Computed values

Crystal  Space group  System  Theory  Energy of substitution [eV]
Y4HfN5  I4/m  sulfur substitutional on nitrogen (next to 2 Hf and 4 Y), substitution level 1/15  PBEsol  0.77